DFT results

Compound & Space group & Functional & Bulk modulus [GPa] \\
\hline
tetragonal CuP₂Te₂Tl₃ & P4̄m2, No. 115 & PET-MAD-S 1.6 (machine-learned potential) & 50 \\